DFT results

1. AlB2N3 (Cmcm, #63): DFT (LDA) calculated band gap 3.32 eV
2. SnMoS2Se2 (P3m1, #156): DFT (LDA) (remark: doubtful: it includes the strain energy of another functional's geometry) energy of formation -0.42 eV per atom
3. Li2O (Fm-3m), -1% biaxial strain in the (111) plane: GW (G0W0 from PBE) calculated smallest direct gap 8.029 eV
4. Pb3SSeTe (Cm, #8): PET-OMAD-S (machine-learned potential) volume 29.6 Å³ per atom
5. PbMgS2 (R3m, #160), pressurized to 1.5 GPa: rev-vdW-DF2 change in volume -3.456 %
6. In3BAs4 (Pm, #6), +3% [010] uniaxial strain: PET-OMat-S (machine-learned potential) volume 25.5 Å³ per atom
7. spinel ZnCr2Se4, -2.4% strain along the [111] axis, no transverse cell relaxation: DFT-PBE largest spin moment on one atom 2.819 μB, energy relative to the unstrained cell 5.140 meV/atom, uniaxial stress, positive in tension -2.987 GPa [observed: unstrained ZnCr2Se4 (Fd-3m): ordered moment 3 μB (for Cr, 4.2 K)]
8. PdNi3Ge4 (Pm), -1.6% biaxial strain in the (010) plane: PET-OMat-S (machine-learned potential) energy relative to the unstrained cell 2.137 meV/atom, mean in-plane stress, positive in tension -1.455 GPa
9. HfZrS4, 2D form, under an in-plane biaxial strain of +3%: DFT (r2SCAN) ionization potential 6.94 eV
10. Cu4ICl3 (P-43m, #215), (111) biaxial strain, ε∥ = -3%, ε⊥ = 0: DFT-PBEsol hole mass (harmonic mean over directions) 1.068 m_e, energy relative to the unstrained cell 12.81 meV/atom, mean in-plane stress, positive in tension -2.073 GPa
11. rocksalt RbBr: AM05 hole mass (harmonic mean over directions) 1.583 m_e
12. Hf2TiO6 (Immm, #71): SevenNet-l3i5 (machine-learned potential) (remark: without LO-TO splitting) top optical phonon 645 cm⁻¹